Computed values

At the LAK on r2SCAN geometries level, an O atom (bonded to 4 Zn; 3.13 Å from the defect) at an O vacancy (charge 0; the missing O was bonded to 1 In and 3 Zn; nearest metals Zn at 1.6 Å, In at 1.6 Å, Zn at 2.2 Å, Zn at 2.8 Å and In at 3.3 Å) in amorphous In-Zn-O with In:Zn = 1:2 (remark: such values missed their lab check; a learned potential made the glass; it may ionize in a larger cell) shows a quadrupole coupling C_Q of ¹⁷O of -2.41 MHz. According to HSE06 on r2SCAN geometries, an O atom (bonded to 2 In and 2 Ga; 2.41 Å from the defect) at an O vacancy (charge +2; the missing O was bonded to 1 In and 2 Ga; nearest metals Ga at 1.8 Å, In at 2.1 Å, Ga at 2.6 Å, Ga at 3.2 Å and In at 3.3 Å) in amorphous In-Ga oxide (In:Ga = 1:2) (remark: such values missed their lab check; a learned potential made the glass; includes a lasting rearrangement of the glass) has a quadrupole coupling C_Q of ¹⁷O of 2.43 MHz. According to LAK on r2SCAN geometries, an O atom (bonded to 4 In at 2.17 to 2.23 Å) in a-InGaZnO (In:Ga:Zn = 3:2:1) (sample 8, generated by quenching, no defect introduced) (remark: such values missed their lab check; a learned potential made the glass) has a quadrupole coupling C_Q of ¹⁷O of -2.01 MHz. At the LAK on r2SCAN geometries level, an O atom (bonded to 1 In and 3 Ga; to 1 In and 2 Ga without the defect; 2.55 Å from the defect) at an O vacancy with one H 5.5 Å away (charge +1; as H on metal; the missing O was bonded to 1 In and 2 Ga; the metals nearest to the vacant site are Ga at 1.8 Å, Ga at 2.1 Å, In at 2.3 Å, Ga at 2.8 Å and Ga at 3.3 Å) in amorphous In-Ga-Zn oxide (In:Ga:Zn = 2:3:1) (remark: such values missed their lab check; a learned potential made the glass) shows a quadrupole coupling C_Q of ¹⁷O of -2.16 MHz. According to r2SCAN with semicore states, an O atom (bonded to 4 In at 2.11 to 2.26 Å) in amorphous In-Ga-O with In:Ga = 2:1 (sample 8, generated by quenching, no defect introduced) (remark: such values missed their lab check; a learned potential made the glass) has a quadrupole coupling C_Q of ¹⁷O of -2.43 MHz. According to r2SCAN with semicore states, an O atom (bonded to 4 In at 2.05 to 2.23 Å) in amorphous In-Zn-O with In:Zn = 2:1 (sample 5, generated by quenching, no defect introduced) (remark: such values missed their lab check; a learned potential made the glass) has a quadrupole coupling C_Q of ¹⁷O of -1.86 MHz. According to HSE06 on r2SCAN geometries, an O atom (bonded to 1 In and 2 Ga; 2.95 Å from the defect) at interstitial H (charge -1; as H on metal; nearest metals In at 1.7 Å, Ga at 2.3 Å, Ga at 2.7 Å, Ga at 2.9 Å and Ga at 3.0 Å) in amorphous In-Ga-O with In:Ga = 1:5 (remark: such values missed their lab check; a learned potential made the glass; usually not the lowest form at this charge; includes a lasting rearrangement of the glass; the sign means little, as η is near 1) has a quadrupole coupling C_Q of ¹⁷O of 6.14 MHz. According to HSE06 on r2SCAN geometries, an O atom (bonded to 1 Ga and 2 Zn; 3.96 Å from the defect) at an O vacancy with one H 4.1 Å away (charge +1; as H on metal; the missing O was bonded to 2 Ga and 1 Zn; the metals nearest to the vacant site are Zn at 2.0 Å, Ga at 2.5 Å, Ga at 3.3 Å, In at 3.6 Å and In at 3.7 Å) in a-InGaZnO4 at a low density of 4.75 g/cm³ (remark: such values missed their lab check; a learned potential made the glass; includes a lasting rearrangement of the glass) has a quadrupole coupling C_Q of ¹⁷O of 5.10 MHz. At the LAK on r2SCAN geometries level, an O atom (bonded to 2 Ga and 2 Zn at 1.89 to 2.16 Å) in amorphous Ga-Zn-O with Ga:Zn = 1:1 (sample 5, generated by quenching, no defect introduced) (remark: such values missed their lab check; a learned potential made the glass) shows a quadrupole coupling C_Q of ¹⁷O of -3.40 MHz.